Relaxed structures from a DFT study of interstitial Cu at the perfect basal screw dislocation in GaN (P63mc)

They can include metastable forms and reference structures, such as a clean host or a free molecule. Learned potentials proposed many of the starting structures, and made any amorphous part.

The defect in the dipole's cell (CuGa288N288, charge -3), relaxed in r2SCAN:
577
Lattice="16.6421 -15.5336 1.5917 16.5744 15.5336 -1.592 0 0 12.7345" pbc="T T T"
N 23.268 7.458 -0.739
Ga 10.373 8.059 -0.583
Ga 21.434 8.101 -0.562
N 21.408 4.926 -0.492
N 12.217 7.436 -0.452
N 21.437 10.052 -0.514
Ga 12.217 5.489 -0.417
Ga 17.728 5.517 -0.381
N 17.736 7.466 -0.435
Ga 15.896 8.094 -0.402
N 15.905 10.042 -0.376
Ga 12.222 10.66 -0.429
Ga 17.74 10.687 -0.393
N 15.894 4.869 -0.344
N 17.744 12.635 -0.303
Ga 15.906 13.27 -0.251
N 12.201 2.257 -0.209
Ga 15.875 2.919 -0.205
Ga 17.706 0.333 -0.007
N 15.89 -0.32 0.07
Ga 12.23 0.313 0.146
N 3.866 2.277 0.226
Ga 29.756 2.919 0.237
Ga 15.92 -2.269 0.258
N 12.242 -2.92 0.36
Ga 21.487 -2.233 0.383
N 10.425 -0.328 0.353
N 26.051 2.267 0.42
Ga 10.409 -2.27 0.509
N 10.405 -5.492 0.629
Ga 7.609 2.899 0.573
N 7.611 4.849 0.636
Ga 26.064 5.516 0.604
Ga 23.304 -4.873 0.744
N 23.275 -2.946 0.823
Ga 24.25 2.955 0.841
Ga 24.203 8.089 0.836
Ga 6.703 -4.845 0.911
N 6.691 -2.893 0.948
N 24.235 4.91 0.888
N 27.035 -5.536 1.023
Ga 9.442 5.475 0.984
N 9.435 7.424 0.993
N 20.495 7.486 1.046
Ga 20.485 5.544 1.101
Ga 13.136 8.081 1.148
Ga 20.506 10.685 1.098
Ga 4.859 -2.268 1.173
Ga 27.053 -2.284 1.203
N 9.393 2.242 1.238
N 20.443 2.308 1.22
N 13.143 4.854 1.194
N 18.649 4.891 1.215
Ga 14.974 5.503 1.239
N 14.978 7.452 1.19
Ga 18.656 8.107 1.151
N 13.148 10.027 1.166
N 18.664 10.054 1.187
Ga 14.981 10.677 1.222
N 28.891 -2.93 1.291
Ga 6.647 0.353 1.316
Ga 18.618 2.941 1.327
N 14.992 12.624 1.328
Ga 18.666 13.272 1.296
N 4.843 -0.32 1.404
N 14.96 2.27 1.406
Ga 13.126 2.907 1.372
N 27.178 -0.342 1.475
N 32.561 -0.315 1.522
Ga 1.167 0.333 1.516
Ga 28.946 0.325 1.537
Ga 20.398 0.355 1.475
N 18.609 -0.317 1.605
Ga 14.98 0.321 1.651
N 15.02 -13.256 1.762
Ga 18.688 -12.608 1.776
N 13.162 -0.326 1.751
N 28.847 2.276 1.832
N 18.698 -10.659 1.927
Ga 15.017 -10.028 1.933
N 15.001 -2.911 1.869
Ga 13.164 -2.274 1.924
Ga 18.687 -2.267 1.856
Ga 9.44 0.314 1.938
Ga 4.8 2.927 1.856
N 13.182 -10.666 1.996
Ga 20.536 -10.02 2.016
N 15.009 -8.078 1.991
Ga 18.696 -7.435 2.011
N 18.695 -5.487 1.985
Ga 15.006 -4.859 1.973
N 20.522 -2.896 1.98
N 6.591 2.24 2.04
Ga 27.01 2.93 1.974
N 20.531 -8.075 2.112
Ga 13.168 -7.447 2.052
N 13.17 -5.499 2.055
Ga 20.539 -4.845 2.065
N 9.462 -2.908 2.143
N 9.473 -8.068 2.212
Ga 9.472 -4.856 2.235
N 27 4.871 2.166
Ga 6.664 5.486 2.22
Ga 24.241 -7.46 2.351
N 24.257 -5.511 2.358
Ga 24.299 -2.339 2.401
N 23.267 7.458 2.45
N 7.634 -5.489 2.48
Ga 7.641 -2.255 2.529
Ga 22.989 0.508 2.522
N 23.187 2.375 2.458
Ga 23.278 5.504 2.49
Ga 26.106 -4.896 2.604
N 24.536 -0.442 2.562
N 10.386 4.843 2.612
Ga 10.373 8.056 2.6
Ga 21.432 8.104 2.624
N 26.126 -2.964 2.749
N 7.689 -0.317 2.749
N 21.415 4.923 2.69
N 12.216 7.435 2.732
N 17.735 7.467 2.75
N 21.437 10.053 2.671
N 3.925 -2.899 2.765
Ga 10.37 2.899 2.827
Ga 21.358 2.993 2.762
N 15.895 4.869 2.84
Ga 12.217 5.489 2.767
Ga 17.728 5.519 2.806
Ga 15.895 8.095 2.782
N 15.904 10.043 2.808
Ga 12.22 10.661 2.756
Ga 17.741 10.687 2.791
Ga 29.794 -2.273 2.911
N 17.709 2.283 2.948
N 17.744 12.634 2.881
Ga 15.907 13.268 2.934
Ga 3.912 0.343 3.046
Ga 26.256 0.348 3.042
N 12.2 2.258 2.973
Ga 15.877 2.919 2.98
N 2.09 -0.314 3.08
N 21.373 -0.307 3.101
N 29.834 -0.325 3.125
Ga 31.645 0.326 3.14
Ga 17.722 0.333 3.187
N 17.768 -13.255 3.347
N 15.903 -0.318 3.257
Ga 12.228 0.313 3.328
Ga 15.937 -12.614 3.366
Ga 15.922 -2.268 3.441
N 3.865 2.277 3.409
Ga 29.76 2.915 3.431
N 15.94 -10.664 3.514
Ga 17.776 -10.022 3.523
N 12.241 -2.922 3.543
N 17.759 -2.901 3.461
N 10.424 -0.328 3.536
N 21.463 -10.657 3.609
Ga 12.259 -10.029 3.611
N 17.771 -8.073 3.596
Ga 15.931 -7.441 3.581
N 15.932 -5.492 3.568
Ga 17.771 -4.851 3.563
Ga 21.49 -2.269 3.564
N 26.047 2.268 3.568
N 12.243 -8.08 3.653
Ga 21.465 -7.443 3.717
N 21.47 -5.493 3.684
Ga 12.242 -4.866 3.652
Ga 10.409 -2.269 3.692
Ga 10.4 -7.447 3.795
N 10.404 -5.497 3.816
Ga 7.609 2.898 3.757
N 7.611 4.849 3.82
Ga 26.046 5.482 3.79
N 23.301 -8.096 3.918
Ga 23.313 -4.867 3.931
N 23.307 -2.913 4.003
Ga 24.208 2.854 4.033
Ga 24.203 8.093 4.021
Ga 6.703 -4.844 4.095
N 6.691 -2.893 4.132
N 24.208 4.825 4.06
N 27.033 -5.536 4.206
Ga 9.442 5.476 4.168
N 9.435 7.426 4.178
N 20.495 7.481 4.229
Ga 20.487 5.54 4.291
Ga 13.135 8.08 4.332
Ga 18.656 8.106 4.335
N 13.147 10.026 4.349
Ga 20.507 10.685 4.282
Ga 4.859 -2.268 4.357
Ga 27.034 -2.285 4.4
Cu 24.332 -0.352 4.368
N 9.393 2.242 4.422
N 20.463 2.3 4.403
N 13.142 4.854 4.377
N 18.654 4.884 4.398
Ga 14.973 5.503 4.423
N 14.977 7.452 4.374
N 18.665 10.053 4.371
Ga 14.979 10.676 4.406
N 28.875 -2.926 4.476
Ga 6.647 0.353 4.499
Ga 18.627 2.933 4.514
N 14.99 12.623 4.51
Ga 18.666 13.272 4.48
N 4.842 -0.32 4.587
N 14.956 2.27 4.587
Ga 13.124 2.907 4.554
N 27.091 -0.335 4.68
N 32.565 -0.318 4.709
Ga 1.169 0.333 4.701
Ga 28.898 0.313 4.74
Ga 20.481 0.358 4.689
N 18.665 -0.309 4.786
Ga 14.973 0.321 4.829
N 15.022 -13.257 4.949
N 13.158 -0.327 4.931
Ga 18.686 -12.609 4.959
N 14.998 -2.913 5.048
Ga 18.691 -2.263 5.039
N 28.829 2.268 5.015
Ga 4.799 2.927 5.04
N 18.697 -10.66 5.11
Ga 15.018 -10.029 5.118
Ga 13.162 -2.275 5.106
Ga 9.44 0.314 5.122
N 13.184 -10.669 5.183
Ga 20.535 -10.023 5.198
N 15.009 -8.079 5.174
Ga 13.168 -7.448 5.238
Ga 18.695 -7.438 5.194
N 13.169 -5.5 5.239
N 18.696 -5.489 5.167
Ga 15.005 -4.86 5.155
N 20.528 -2.894 5.161
N 6.591 2.24 5.223
Ga 26.987 2.896 5.174
N 20.53 -8.079 5.291
Ga 20.539 -4.852 5.252
N 9.462 -2.907 5.326
N 26.99 4.85 5.349
N 9.462 -8.093 5.398
Ga 9.473 -4.854 5.418
Ga 6.664 5.484 5.404
Ga 24.239 -7.461 5.537
N 24.251 -5.507 5.549
N 23.268 7.449 5.625
N 7.635 -5.488 5.663
Ga 7.641 -2.255 5.713
N 23.187 2.313 5.723
Ga 23.276 5.493 5.664
Ga 26.111 -4.916 5.797
Ga 24.293 -2.42 5.751
N 10.386 4.842 5.795
Ga 10.372 8.054 5.79
Ga 21.434 8.1 5.807
N 3.926 -2.899 5.949
N 7.69 -0.316 5.932
N 21.415 4.908 5.874
N 12.217 7.434 5.916
N 17.735 7.464 5.932
N 21.438 10.05 5.854
Ga 12.22 10.657 5.943
N 26.136 -2.987 5.954
Ga 10.371 2.898 6.011
Ga 21.366 2.974 5.965
N 15.894 4.867 6.022
Ga 12.217 5.488 5.951
Ga 17.727 5.516 5.989
Ga 15.895 8.094 5.966
N 15.904 10.041 5.991
Ga 17.74 10.686 5.975
Ga 29.792 -2.275 6.097
N 24.5 -0.528 6.146
N 17.704 2.28 6.125
N 17.743 12.634 6.064
Ga 15.906 13.269 6.117
Ga 3.913 0.343 6.23
N 12.201 2.257 6.157
Ga 15.874 2.918 6.161
N 2.091 -0.314 6.264
N 29.829 -0.328 6.304
Ga 31.64 0.325 6.32
N 15.893 -0.321 6.427
N 21.355 -0.328 6.354
Ga 17.711 0.33 6.351
Ga 26.175 0.307 6.405
Ga 23.03 0.509 6.363
N 17.768 -13.255 6.532
Ga 12.23 0.313 6.512
Ga 15.938 -12.615 6.553
N 17.754 -2.908 6.635
Ga 15.919 -2.27 6.621
N 3.865 2.277 6.593
Ga 29.75 2.912 6.614
N 15.94 -10.666 6.699
Ga 17.776 -10.024 6.707
Ga 17.768 -4.856 6.746
N 12.241 -2.922 6.726
N 10.425 -0.328 6.72
N 21.462 -10.656 6.794
Ga 12.249 -10.038 6.793
N 12.239 -8.086 6.835
N 17.77 -8.077 6.779
Ga 15.931 -7.443 6.765
N 15.929 -5.495 6.751
Ga 12.242 -4.868 6.835
Ga 21.462 -2.289 6.777
N 26.032 2.26 6.776
Ga 21.46 -7.457 6.901
N 21.457 -5.515 6.867
Ga 10.41 -2.269 6.876
Ga 7.609 2.897 6.941
Ga 10.398 -7.451 6.974
N 10.403 -5.5 6.996
N 7.611 4.846 7.004
Ga 26.057 5.494 6.974
N 23.301 -8.098 7.103
Ga 23.294 -4.898 7.14
N 23.248 -2.966 7.237
Ga 24.217 2.928 7.247
N 24.219 4.877 7.238
Ga 24.203 8.088 7.202
Ga 6.703 -4.844 7.279
N 6.691 -2.893 7.315
N 27.033 -5.54 7.399
Ga 9.442 5.473 7.353
N 9.434 7.421 7.364
N 20.495 7.478 7.41
Ga 4.859 -2.268 7.54
Ga 20.484 5.534 7.475
Ga 13.136 8.079 7.517
Ga 18.657 8.104 7.518
N 13.149 10.025 7.535
Ga 20.507 10.685 7.465
Ga 27.047 -2.286 7.606
N 9.394 2.241 7.605
N 20.436 2.283 7.586
N 13.143 4.852 7.561
N 18.648 4.882 7.58
Ga 14.974 5.502 7.607
N 14.978 7.451 7.557
N 18.665 10.051 7.554
Ga 14.98 10.676 7.59
N 28.885 -2.935 7.663
Ga 6.648 0.352 7.683
Ga 13.126 2.905 7.738
Ga 18.617 2.931 7.698
N 14.993 12.623 7.695
Ga 18.667 13.272 7.663
N 4.843 -0.32 7.771
N 14.96 2.268 7.771
N 27.148 -0.356 7.897
N 32.562 -0.317 7.89
Ga 1.167 0.332 7.883
Ga 20.387 0.332 7.896
Ga 28.915 0.316 7.932
N 18.584 -0.325 7.96
Ga 14.981 0.318 8.013
N 15.016 -13.258 8.131
Ga 18.687 -12.609 8.144
N 13.162 -0.327 8.115
N 15 -2.913 8.233
Ga 18.672 -2.272 8.224
N 28.83 2.271 8.202
Ga 4.8 2.926 8.224
N 18.697 -10.66 8.295
Ga 15.014 -10.031 8.301
Ga 15.005 -4.861 8.339
N 20.49 -2.938 8.339
Ga 13.164 -2.275 8.29
Ga 9.441 0.314 8.305
N 13.179 -10.671 8.364
Ga 20.535 -10.022 8.386
N 15.008 -8.081 8.358
Ga 13.165 -7.451 8.42
Ga 18.691 -7.444 8.38
N 13.169 -5.502 8.422
N 18.682 -5.5 8.353
Ga 20.525 -4.872 8.436
N 6.591 2.239 8.408
Ga 26.982 2.891 8.374
N 20.53 -8.077 8.482
N 9.462 -2.909 8.509
N 26.991 4.851 8.535
N 9.468 -8.085 8.581
Ga 9.473 -4.857 8.601
Ga 6.663 5.482 8.588
Ga 24.24 -7.463 8.727
N 24.251 -5.517 8.739
N 7.635 -5.491 8.845
N 23.182 2.337 8.832
Ga 23.267 5.505 8.848
N 23.265 7.461 8.808
Ga 7.641 -2.256 8.896
Ga 24.288 -2.257 8.852
N 24.469 -0.417 8.874
Ga 26.097 -4.893 8.98
N 10.387 4.841 8.979
Ga 10.372 8.059 8.971
Ga 21.431 8.103 8.989
N 21.436 10.052 9.037
N 26.114 -2.97 9.135
N 3.926 -2.899 9.132
N 7.69 -0.318 9.116
Ga 21.38 2.957 9.131
N 21.41 4.907 9.055
Ga 12.217 5.488 9.134
N 12.216 7.434 9.1
N 17.736 7.464 9.116
Ga 15.896 8.093 9.149
Ga 12.216 10.662 9.124
Ga 10.371 2.897 9.195
N 15.895 4.866 9.207
Ga 17.728 5.514 9.173
N 15.906 10.041 9.175
Ga 17.742 10.686 9.158
N 17.746 12.633 9.247
Ga 29.795 -2.274 9.281
N 12.201 2.256 9.341
N 17.707 2.278 9.317
Ga 15.877 2.916 9.348
Ga 15.91 13.268 9.299
N 21.243 -0.388 9.444
N 2.093 -0.314 9.446
Ga 3.913 0.342 9.413
N 29.838 -0.328 9.495
Ga 26.069 0.277 9.513
Ga 31.644 0.326 9.507
N 15.891 -0.321 9.622
Ga 17.713 0.326 9.554
Ga 23.023 0.445 9.613
N 17.767 -13.255 9.715
Ga 15.935 -12.615 9.734
Ga 12.23 0.312 9.694
N 17.751 -2.906 9.831
Ga 15.917 -2.269 9.809
N 3.865 2.276 9.777
Ga 29.753 2.914 9.798
N 15.938 -10.666 9.881
Ga 17.774 -10.025 9.892
Ga 15.929 -7.443 9.949
N 15.927 -5.495 9.936
Ga 17.766 -4.854 9.932
N 12.242 -2.921 9.91
Ga 21.449 -2.28 9.927
N 10.425 -0.329 9.902
N 21.462 -10.659 9.977
Ga 12.248 -10.039 9.977
N 12.24 -8.086 10.02
N 17.768 -8.077 9.966
Ga 12.242 -4.867 10.018
N 26.009 2.257 9.962
Ga 21.468 -7.44 10.088
N 21.47 -5.492 10.055
Ga 10.41 -2.27 10.059
Ga 7.61 2.897 10.125
Ga 10.4 -7.447 10.159
N 10.404 -5.496 10.18
N 7.612 4.847 10.188
Ga 26.051 5.498 10.155
N 23.298 -8.103 10.288
Ga 23.311 -4.835 10.306
N 23.278 -2.891 10.388
Ga 24.182 2.925 10.382
N 24.215 4.889 10.413
Ga 24.202 8.089 10.387
Ga 6.703 -4.846 10.462
N 6.691 -2.894 10.499
Ga 9.442 5.476 10.535
N 9.434 7.424 10.545
N 27.032 -5.537 10.576
N 20.495 7.481 10.593
Ga 20.507 10.685 10.649
Ga 4.859 -2.268 10.724
N 13.143 4.853 10.745
Ga 20.486 5.536 10.654
N 14.978 7.451 10.741
Ga 13.136 8.08 10.698
Ga 18.658 8.105 10.701
N 13.149 10.026 10.714
N 18.665 10.052 10.738
N 28.879 -2.927 10.844
Ga 27.033 -2.277 10.77
N 9.394 2.241 10.789
N 20.457 2.291 10.775
N 18.65 4.883 10.765
Ga 14.973 5.502 10.79
Ga 14.981 10.676 10.771
Ga 18.667 13.272 10.847
Ga 6.648 0.353 10.867
Ga 13.124 2.907 10.922
Ga 18.634 2.928 10.882
N 14.995 12.623 10.876
N 4.843 -0.32 10.954
N 27.095 -0.338 11.043
N 14.957 2.269 10.956
N 32.571 -0.318 11.072
Ga 1.173 0.333 11.066
Ga 20.461 0.326 11.061
Ga 28.883 0.317 11.095
N 18.624 -0.313 11.164
Ga 14.974 0.32 11.199
N 15.018 -13.257 11.316
Ga 18.688 -12.609 11.326
N 13.158 -0.327 11.3
N 14.998 -2.913 11.419
Ga 18.684 -2.261 11.41
N 28.825 2.273 11.381
Ga 4.8 2.928 11.407
N 13.181 -10.67 11.549
N 18.698 -10.659 11.478
Ga 15.015 -10.029 11.485
N 15.008 -8.08 11.542
N 18.692 -5.49 11.535
Ga 15.005 -4.86 11.524
N 20.512 -2.901 11.539
Ga 13.163 -2.274 11.475
Ga 9.441 0.313 11.489
Ga 26.975 2.897 11.537
Ga 20.536 -10.021 11.566
Ga 13.166 -7.449 11.604
Ga 18.695 -7.437 11.562
N 13.168 -5.501 11.606
Ga 20.535 -4.846 11.623
N 6.591 2.24 11.591
N 20.531 -8.076 11.661
N 9.463 -2.907 11.693
N 26.989 4.859 11.716
N 9.469 -8.079 11.763
Ga 9.472 -4.855 11.784
Ga 6.664 5.486 11.77
Ga 24.239 -7.457 11.901
N 24.253 -5.51 11.907
Ga 23.098 0.519 11.937
N 7.635 -5.489 12.029
Ga 24.302 -2.258 12.043
Ga 23.276 5.495 12.036
Ga 7.641 -2.256 12.079
N 23.229 2.481 12.087
Ga 26.1 -4.893 12.158
N 10.387 4.842 12.162
N 26.128 -2.974 12.314
N 3.926 -2.899 12.316
N 7.691 -0.317 12.3
Ga 21.39 2.979 12.32
Ga 10.371 2.898 12.378
Ga 29.798 -2.273 12.456
N 24.501 -0.484 12.52
N 17.704 2.283 12.498
N 2.092 -0.314 12.631
Ga 3.913 0.343 12.597
N 21.389 -0.297 12.719
N 29.84 -0.324 12.654
Ga 26.136 0.297 12.702
Ga 31.647 0.328 12.679
N 17.769 -13.254 12.899
Ga 15.939 -12.613 12.916
N 17.754 -2.905 13.013
N 15.941 -10.663 13.064
Ga 17.776 -10.021 13.074
N 17.771 -8.073 13.148
Ga 15.931 -7.441 13.132
N 15.93 -5.493 13.119
Ga 17.769 -4.852 13.114
N 21.462 -10.656 13.16
Ga 12.247 -10.035 13.159
N 12.241 -8.082 13.203
N 21.463 -5.503 13.236
Ga 12.243 -4.864 13.202
Ga 10.401 -7.441 13.34
Ga 21.463 -7.446 13.268
N 23.3 -8.096 13.468
